First-principles data

Task: estimate the DFT (r2SCAN) result for Ba2NF (P-3m1).
Answer: nearest neighbours (Ba–N) 2.72 Å and nearest neighbours (Ba–F) 2.92 Å